First-principles data

Within DFT-LDA, stannous selenide [P3m1] (with the lattice vectors of SnS) (remark: doubtful: it relaxed to a cell whose proportions differ from the given one's by over 8%) is found to have a DOS near E_F (about ±0.2 eV) of 0.197 states/eV per atom and a mean carrier speed at the Fermi energy of 8.205 10⁵ m/s.
HfZrVN3 [P3m1] (with the lattice vectors of HfZrTiN3) was studied in DFT (PBEsol), where its DOS near E_F (about ±0.2 eV) equals 0.512 states/eV per atom, its intraband plasma frequency ω_p (isotropic average) equals 5.693 eV, its Drude plasma frequency for light polarized in the basal plane equals 5.678 eV, its intraband plasma energy for polarisation parallel to the c axis equals 5.721 eV, its direction-averaged ρλ equals 8.428 10⁻¹⁶ Ω m² and its (ρλ)_ab equals 7.808 10⁻¹⁶ Ω m².
LiZr3 [Cmcm] was studied in optB88-vdW, where its DOS near E_F (about ±0.2 eV) equals 1.114 states/eV per atom.
TaTiZn4 [Pmmm] was studied in r2SCAN+D3(BJ), where its DOS near E_F (about ±0.2 eV) equals 0.539 states/eV per atom.